Calculated properties

amorphous InGaZnO4 (a-InGaZnO4), O atom (neighbours Zn at 1.88 Å (which has 3 O), Zn at 1.98 Å (4 O), Zn at 2.05 Å (4 O), Zn at 2.12 Å (4 O); 2.34 Å from the defect) at an O vacancy (charge +2; the missing O was bonded to 2 In and 2 Zn; nearest metals Zn at 2.2 Å, In at 2.3 Å, In at 2.4 Å, Zn at 2.5 Å and Zn at 3.4 Å) | HSE06 ΔSCF on r2SCAN geometries (remark: not checked against measurements; a learned potential made the glass; without the cell's charged background, about 0.2 eV higher per unit of positive charge) | O 1s core-level binding energy shift relative to the O average in the defect-free film: 0.32 eV
low quartz (silicon(IV) oxide), germanium-hydrogen pair (Ge_Si–H_i), charge -1, atom: Ge with 3 O at 1.86 to 1.89 Å, part of the defect | HSE06 ΔSCF on r2SCAN geometries (remark: such values missed their lab check) | Ge 2p core-level shift with respect to Ge_Si in the 0 charge state: -3.42 eV